| crystal | method | remark | minimum activation energy for surface diffusion by hopping [eV] | energy barrier for the exchange mechanism with a surface atom [eV] |
|---|---|---|---|---|
| Rh monomer on Pd(100) | r2SCAN+rVV10 | this method missed its lab check on barriers; the slab's magnetism may be an artefact | 1.030 | 0.788 |